Calculated properties

formula & symmetry & theory & electron band mass [mₑ] \\
\hline
MgIn$_{2}$Se$_{4}$ & R$\bar{3}$m & PBE+D3(BJ) & 0.10 \\
ScBiSb$_{2}$Te$_{6}$ & Pm & LDA & 0.39 \\